Computed values

- Ni5InGa2 in No. 139: DFT (r2SCAN) NN Ni–Ga separation 2.42 Å, NN Ni–In separation 2.63 Å, smallest nickel–nickel separation d_min 2.63 Å
- Ti5In2Al in I4/mmm: DFT (r2SCAN) NN Ti–Al separation 2.87 Å, smallest titanium–titanium separation d_min 2.87 Å, smallest indium–indium separation d_min 2.90 Å
- Ba3CaTc2N6 in P-3m1: DFT (r2SCAN) NN Tc–N separation 1.77 Å, NN Ca–N separation 2.44 Å, NN Ba–N separation 2.79 Å
- Ca9In4N in No. 87: DFT (r2SCAN) NN Ca–N separation 2.35 Å, NN Ca–In separation 3.26 Å
- CsNb4Br11 in No. 51: r2SCAN+rVV10 NN Nb–Br separation 2.55 Å, NN Cs–Br separation 3.66 Å
- Tb2Re3Si5 in No. 128: DFT (r2SCAN) NN Re–Si separation 2.46 Å, NN Tb–Si separation 2.85 Å
- Sn2TaNbTe4 in P-6m2: r2SCAN+rVV10 NN Nb–Te separation 2.77 Å, NN Ta–Te separation 2.77 Å, NN Sn–Te separation 3.10 Å
- Pd8Pt2Sn in No. 12: DFT (r2SCAN) smallest palladium–palladium separation d_min 2.76 Å, NN Pd–Pt separation 2.76 Å, smallest platinum–platinum separation d_min 2.76 Å, NN Pd–Sn separation 2.77 Å